Simulation summary

Crystal & System & Theory & Remark & Energy of the molecular precursor state relative to the gas-phase molecule plus the empty glass [eV] \\
\hline
Nb₂O₅ in the amorphous state & reaction Nb-O + H2O → Nb-OH + H-O of one molecule with one Nb-O bond, local geometry of one site picked for low-energy transition and final states: 1.86 Å bond from the attacked Nb (5 O ligands) to the leaving O (bound to 2 Nb, 110° apart) & r2SCAN on r2SCAN+rVV10 geometries & not checked against measurements; a learned potential made the glass; other bonds change too; the search is unsure in glasses with a metal; counted from a lower form of the glass & -0.86 \\
OSG (SiCOH) with one methyl group per Si atom (modeled as Si₂₂C₂₂O₃₃H₆₆) & reaction Si-CH3 + NH3 → Si-NH2 + CH4 of one molecule with one Si-CH3 bond, 1.84 Å bond selected for a low-energy activated complex, first shell of 3 O and 1 C for the attacked Si, 3 H and 1 Si for the leaving C, Si–C–neighbor angles 110°, 111°, 113° & PBE0-D3(BJ) on r2SCAN+rVV10 geometries & not checked against measurements; the glass is a bond-switching model & -0.11 \\
amorphous SiOCN with 11% H (modelled as Si40O40N18C10H14) & reaction Si-O + H2O → Si-OH + H-O of one molecule with one Si-O bond, at one 1.63 Å bond picked as typical, with the attacked Si bonded to 2 O, 1 N and 1 C, and the leaving O to 2 Si at an angle of 126° to the bond & rev-vdW-DF2 on r2SCAN+rVV10 geometries & not checked against measurements; the glass is a bond-switching model & -0.73 \\
Hf₂Si₂O₅N₂ in the amorphous state & reaction Hf-N + NH3 → Hf-NH2 + H-N of one molecule with one Hf-N bond, at one 2.01 Å bond picked for a low transition state and for a low product, with the attacked Hf bonded to 4 O and 2 N, and the leaving N to 2 Si and 1 Hf at angles of 121° and 138° to the bond & rev-vdW-DF2 on r2SCAN+rVV10 geometries & not checked against measurements; a learned potential made the glass; other bonds change too; the search is unsure in glasses with a metal & -1.25 \\
Ga₂O₃ in the amorphous state & reaction Ga-O + H2O → Ga-OH + H-O of one molecule with one Ga-O bond, a single typical 1.84 Å bond between the attacked Ga (bound to 4 O) and the leaving O (bound to 3 Ga, angles to the bond 114° and 114°) & r2SCAN on r2SCAN+rVV10 geometries & not checked against measurements; a learned potential made the glass; other bonds change too; the search is unsure in glasses with a metal & 0.65 \\
OSG (SiCOH) with two methyl groups per three Si atoms (modeled as Si₂₇C₁₈O₄₅H₅₄) & reaction Si-CH3 + H2S → Si-SH + CH4 of one molecule with one Si-CH3 bond, one bond chosen as representative, 1.83 Å long, coordination 3 O + 1 C at the attacked Si and 3 H + 1 Si at the leaving C, angles to the bond at that C 109°, 110°, 113° & PBE0-D3(BJ) on r2SCAN+rVV10 geometries & not checked against measurements; the glass is a bond-switching model & -0.42 \\
a-SiO₂ with OH:Si = 1:6 (Si₃₆O₇₅H₆ cell) & reaction Si-OH + HF → Si-F + H2O of one molecule with one Si-OH bond, single site chosen for low TS energy, bond length: 1.62 Å, attacked Si coordination: 4 O, leaving O coordination: 1 H + 1 Si, bond angle at that O: 118° & PBE0-D3(BJ) on r2SCAN+rVV10 geometries & not checked against measurements; the glass is a bond-switching model & -0.50 \\
Si₄O₅N₂ in the amorphous state & reaction Si-N + H2O → Si-OH + H-N of one molecule with one Si-N bond, one typical 1.76 Å Si–N bond, bonded neighbours: 3 O and 1 N for the target Si, 3 Si for the outgoing N, whose back-bonds lie at 111° and 119° to the bond & r2SCAN+rVV10 & not checked against measurements; a learned potential made the glass & -0.39 \\
hydrogenated amorphous silicon carbide (SiC:H) with 42% H (modelled as Si40C44H60) & reaction Si-CH3 + H2O → Si-OH + CH4 of one molecule with one Si-CH3 bond, at one 1.88 Å bond picked as typical, with the attacked Si bonded to 1 H and 3 C, and the leaving C to 3 H and 1 Si at angles of 109°, 111° and 115° to the bond & r2SCAN on r2SCAN+rVV10 geometries & not checked against measurements; the glass is a bond-switching model & 0.21 \\
hydrogen-free a-SiOC containing 9 at.% carbon (Si₄₂C₁₀O₆₄ cell) & reaction Si-O + H2 → Si-H + H-O of one molecule with one Si-O bond, one typical bond, r = 1.61 Å, θ(Si–O–Si) = 121°, nearest neighbors of attacked Si: 4 O, of leaving O: 2 Si & r2SCAN on r2SCAN+rVV10 geometries & not checked against measurements; the glass is a bond-switching model & -0.04 \\
amorphous Al2O3 & reaction Al-O + H2O → Al-OH + H-O of one molecule with one Al-O bond, at one 1.72 Å bond picked for a low transition state, with the attacked Al bonded to 4 O, and the leaving O to 3 Al at angles of 127° and 148° to the bond & r2SCAN on r2SCAN+rVV10 geometries & not checked against measurements; a learned potential made the glass; other bonds change too; the search is unsure in glasses with a metal; includes a lasting rearrangement of the glass & -0.66 \\
SiO₂ (amorphous, ordinary density, from bond switching) & reaction Si-O + H2O → Si-OH + H-O of one molecule with one Si-O bond, single reaction site picked for a low TS: breaking bond 1.62 Å, first shell of attacked Si 4 O, first shell of leaving O 2 Si, angle at leaving atom 122° & rev-vdW-DF2 on r2SCAN+rVV10 geometries & not checked against measurements; the glass is a bond-switching model & -0.51 \\
amorphous InGaZnO4 & reaction In-O + H2O → In-OH + H-O of one molecule with one In-O bond, at one 2.13 Å bond picked for a low transition state, with the attacked In bonded to 5 O, and the leaving O to 1 Ga and 2 In at angles of 94° and 120° to the bond & r2SCAN+rVV10 & not checked against measurements; a learned potential made the glass; other bonds change too; the search is unsure in glasses with a metal & -0.82 \\
phosphosilicate glass with one P to eight Si (modelled as Si32P4O74) & reaction P-O + H2O → P-OH + H-O of one molecule with one P-O bond, at one 1.58 Å bond picked for a low transition state and for a low product, with the attacked P bonded to 4 O, and the leaving O to 1 P and 1 Si at an angle of 147° to the bond & r2SCAN+rVV10 & not checked against measurements; the glass is a bond-switching model & -0.58 \\
Si₃₆N₂₂C₂₈H₅₄ model of a-SiCN:H at 39 at% H & reaction Si-CH3 + CH3OH → Si-OCH3 + CH4 of one molecule with one Si-CH3 bond, single representative site, Si-C length 1.87 Å, attacked Si coordination 1 H + 3 C, leaving C coordination 3 H + 1 Si, angles at C of 105, 113 and 114 deg to the bond & r2SCAN on r2SCAN+rVV10 geometries & not checked against measurements; the glass is a bond-switching model & -0.33 \\
HfAl₂O₅ in the amorphous state & reaction Al-O + NH3 → Al-NH2 + H-O of one molecule with one Al-O bond, attack at Al with 4 O nearest neighbors, breaking a typical 1.79 Å bond to O, which has 1 Al and 2 Hf neighbors and bond angles of 120° and 128° with that bond & r2SCAN+rVV10 & not checked against measurements; a learned potential made the glass; other bonds change too; the search is unsure in glasses with a metal & 0.04 \\
BPSG (Si₂₈B₆P₄O₇₅ model, Si:B:P = 14:3:2) & reaction B-O + NH3 → B-NH2 + H-O of one molecule with one B-O bond, at one 1.38 Å bond of the attacked BO3 unit, selected for low transition-state energy, the leaving O bridging 1 B and 1 P at an angle of 140° & PBE0-D3(BJ) on r2SCAN+rVV10 geometries & not checked against measurements; the glass is a bond-switching model & -0.89 \\
Si₃₂C₁₆O₄₈H₃₂ supercell representing OSG (SiCOH) with one CH₂ bridge per three oxygen bridges & reaction Si-C + NH3 → Si-NH2 + H-C of one molecule with one Si-C bond, one bond chosen as representative, 1.87 Å long, coordination 2 O + 2 C at the attacked Si and 2 H + 2 Si at the leaving C, angles to the bond at that C 108°, 108°, 120° & r2SCAN+rVV10 & not checked against measurements; the glass is a bond-switching model & -0.26 \\
Si₄₆N₃₂C₂₆H₂₈ model of a-SiCN:H at 21 at% H & reaction Si-C + H2O → Si-OH + H-C of one molecule with one Si-C bond, 1.92 Å bond selected for a low-energy activated complex, first shell of 2 N and 2 C for the attacked Si, 1 H and 3 Si for the leaving C, Si–C–neighbor angles 84°, 111°, 113° & rev-vdW-DF2 on r2SCAN+rVV10 geometries & not checked against measurements; the glass is a bond-switching model; this glass's gap and easiest reactions may be those of defects; counted from a lower form of the glass & 0.14 \\
Y₂Si₂O₇ in the amorphous state & reaction Y-O + H2O → Y-OH + H-O of one molecule with one Y-O bond, at one representative 2.19 Å Y–O bond, attacked Y coordinated by 7 O, leaving O by 1 Si and 2 Y at 108° and 141° to that bond & r2SCAN+rVV10 & not checked against measurements; a learned potential made the glass; other bonds change too; the search is unsure in glasses with a metal & 0.29 \\
hydrogenated silicon-rich silicon nitride (SRN, a-SiN:H, H atomic fraction 13%) represented by Si₅₂N₅₆H₁₆ & reaction Si-H + HF → Si-F + H2 of one molecule with one Si-H bond, at one 1.48 Å bond picked as typical, with the attacked Si bonded to 1 H, 2 N and 1 Si, and the leaving H to 1 Si & PBE0-D3(BJ) on r2SCAN+rVV10 geometries & not checked against measurements; the glass is a bond-switching model & -0.69 \\
a-SiN:H with 20 at.% H (Si₄₄N₆₂H₂₆ model) & reaction Si-N + H2S → Si-SH + H-N of one molecule with one Si-N bond, one typical 1.77 Å Si–N bond, bonded neighbours: 1 H and 3 N for the target Si, 3 Si for the outgoing N, whose back-bonds lie at 106° and 126° to the bond & PBE0-D3(BJ) on r2SCAN+rVV10 geometries & not checked against measurements; the glass is a bond-switching model & 1.03 \\
amorphous Si2N2O & reaction Si-N + HBr → Si-Br + H-N of one molecule with one Si-N bond, at one 1.73 Å bond picked for a low transition state, with the attacked Si bonded to 1 O and 3 N, and the leaving N to 3 Si at angles of 93° and 156° to the bond & r2SCAN+rVV10 & not checked against measurements; a learned potential made the glass & 0.62 \\
fluorinated silica glass (SiOF) at 7 at.% F (simulated as Si₃₆F₈O₆₈) & reaction Si-F + NH3 → Si-NH2 + HF of one molecule with one Si-F bond, attack at Si bearing 1 F and 3 O, leaving F attached to 1 Si, at one 1.58 Å bond selected for a low-energy product & rev-vdW-DF2 on r2SCAN+rVV10 geometries & not checked against measurements; the glass is a bond-switching model & -0.33 \\
Sc₂O₃ in the amorphous state & reaction Sc-O + H2O → Sc-OH + H-O of one molecule with one Sc-O bond, one typical reaction site, bond length 2.31 Å, first shell of the attacked Sc: 7 O, of the leaving O: 4 Sc at 90°, 100° and 132° to the bond & r2SCAN on r2SCAN+rVV10 geometries & not checked against measurements; a learned potential made the glass; other bonds change too; the search is unsure in glasses with a metal & 1.05 \\
low-k organosilicate glass (SiCOH) with a 1:3 CH3:Si ratio (Si₃₀C₁₀O₅₅H₃₀ supercell) & reaction Si-O + HCl → Si-Cl + H-O of one molecule with one Si-O bond, attack on Si bonded to 3 O and 1 C, cleaving one 1.65 Å bond to O that bridges 2 Si at 122°, site chosen for low TS energy & r2SCAN on r2SCAN+rVV10 geometries & not checked against measurements; the glass is a bond-switching model & -0.22 \\
amorphous SiBCN with 8% H (modelled as Si28B24N54C8H10) & reaction B-C + NH3 → B-NH2 + H-C of one molecule with one B-C bond, at one 1.72 Å bond picked for a low transition state, with the attacked B bonded to 1 N and 2 C, and the leaving C to 4 B at angles of 87°, 109° and 119° to the bond & PBE0-D3(BJ) on r2SCAN+rVV10 geometries & not checked against measurements; the glass is a bond-switching model; this glass's gap and easiest reactions may be those of defects & -1.49 \\
ZrO₂ in the amorphous state & reaction Zr-O + H2O → Zr-OH + H-O of one molecule with one Zr-O bond, a single typical 2.05 Å bond between the attacked Zr (bound to 6 O) and the leaving O (bound to 3 Zr, angles to the bond 99° and 125°) & r2SCAN+rVV10 & not checked against measurements; a learned potential made the glass; other bonds change too; the search is unsure in glasses with a metal & 0.89 \\
hydrogenated amorphous carbon (a-C:H, 36 at.% H, C₉₆H₅₄ cell) & reaction C=C + H2O → C(OH)-CH of one molecule with one C=C bond, at one 1.35 Å bond picked for a low transition state, with the attacked C bonded to 3 C, and the double bond's other C to 3 C at angles of 109° and 115° to the bond & r2SCAN on r2SCAN+rVV10 geometries & not checked against measurements; the glass is a bond-switching model & -0.01 \\
BSG oxide with a 4:15 B-to-Si atomic ratio (simulation cell Si₃₀B₈O₇₂) & reaction B-O + H2O → B-OH + H-O of one molecule with one B-O bond, local environment of one typical 1.36 Å bond: 3 O around the attacked B, 1 B and 1 Si around the departing O, with a 125° bond angle at the latter & r2SCAN+rVV10 & not checked against measurements; the glass is a bond-switching model & -0.44 \\
Al₂SiO₅ in the amorphous state & reaction Si-O + HF → Si-F + H-O of one molecule with one Si-O bond, at one 1.58 Å bond of the attacked SiO4 unit, selected for low transition-state energy, the leaving O bridging 1 Si and 1 Al at an angle of 142° & rev-vdW-DF2 on r2SCAN+rVV10 geometries & not checked against measurements; a learned potential made the glass; the search is unsure in glasses with a metal & -0.69 \\
La₂Si₂O₇ in the amorphous state & reaction Si-O + H2O → Si-OH + H-O of one molecule with one Si-O bond, at one 1.62 Å bond selected for low product energy, attacked Si coordinated by 4 O, leaving O by 1 Si and 2 La, its other bonds at 100° and 145° to the breaking bond & r2SCAN+rVV10 & not checked against measurements; a learned potential made the glass; other bonds change too; the search is unsure in glasses with a metal & -0.62 \\